Calculated properties

Crystal  System  Method  Remark  QCC C_Q for In-115 [MHz]
amorphous InGaZnO4  In atom (bonded to 5 O; to 6 O without the defect; 2.40 Å from the defect) at an O vacancy (charge 0; the missing O was bonded to 2 In and 2 Zn; nearest metals In at 1.7 Å, Zn at 1.8 Å, In at 2.4 Å, Ga at 3.0 Å and Zn at 3.5 Å)  LAK on r2SCAN geometries  such values missed their lab check, which had only other elements; a learned potential made the glass; includes a lasting rearrangement of the glass  188